According to HSE06 hybrid DFT, Cu₂InBSe₄ [I4̄] has a theoretical VBM–CBM gap of 1.72 eV.
At the r2SCAN meta-GGA level, BiInTeO₆ [P321] shows a magnetization M of 0.00 Bohr magnetons per atom.